First-principles data

When C on O's site next to Ta on Hf's site in HfO2 in Pca21 (charge 0, spin 1/2, on the O site with 3 Hf at a mean 2.10 Å, about C1 symmetry, nucleus: Ta with 1 C at 1.96 Å and 6 O at 2.04 to 2.25 Å, part of the defect, 1.96 Å from the atom with the most spin) is calculated with DD-PBE0 on HSE06 geometries (remark: this charge is never the stable one; the electron may be partly the host's own), the net spin on the atom (in its Voronoi cell) is 0.077 electrons.
When a Bi–Au defect pair ($\mathrm{Bi_{Si}}$–$\mathrm{Au_{Si}}$) in Si (charge -1, spin 1/2, about C1 symmetry, nucleus: Si with 3 Si at 2.32 to 2.36 Å and 1 Au at 2.37 Å, 3.91 Å from the atom with the most spin) is calculated with r²SCAN on HSE06 geometries, the net spin on the atom (in its Voronoi cell) is 0.168 electrons.
We ran HSE06 hybrid DFT on a Ti–Cl defect pair ($\mathrm{Ti_{Si}}$–$\mathrm{Cl_{C}}$) in 4H-SiC (4H polytype, charge +1, spin 1, on the quasi-cubic site of C and the quasi-cubic site of Si, about Cs symmetry, nucleus: Si with 4 C at 1.88 to 1.90 Å, 5.68 Å from the atom with the most spin) (remark: the ground state is unsure) and found that its net spin on the atom (in its Voronoi cell) is 0.019 electrons, its net s spin on the atom (in its PAW sphere) is 0.009 electrons and its net p spin on the atom (in its PAW sphere) is 0.007 electrons.